Simulation summary

DFT (r2SCAN) predicts that La on Ti's site in Ti2N [P42/mnm] has a La site moment, m(La) of 0 Bohr magnetons, a relaxation volume of 15.6 Å3 and a minimum La-N distance of 2.29 Å.